DFT results

Pb2CdS3 (Immm)
functional: TPSS
remark: doubtful: it includes the strain energy of another functional's geometry
heat of formation: -0.55 eV/atom

Ta2CN (P-6m2), point defect S_C, site fraction 1/8
functional: r²SCAN
cell parameter a: 3.006 Å
lattice parameter c: 11.61 Å
avg. dopant–NN distance (6 neighbors): 2.376 Å
per-atom volume change ΔV/V0: 2.190 %

TaMnPt2(100) surface (I4/mmm), slab thickness = 5.8 Å
functional: BEEF-vdW
vacuum work function: 4.83 eV

Ba4Mg4AlGa3 (I4mm)
functional: WC
remark: doubtful: it includes the strain energy of another functional's geometry
heat of formation: -0.34 eV/atom